Q: What does ωB97M-V//ωB97X-D3(BJ) give for gaseous SiI(OMe) (name: iodo(methoxo)silicon) (remark: not checked against measurements)?
A: The vertical ionization energy is 9.01 eV, the adiabatic ionization potential is 8.73 eV, the vertical first electron affinity is 0.31 eV, the adiabatic electron affinity (EA_a) is 0.73 eV and the first VDE of the corresponding monoanion is 1.13 eV.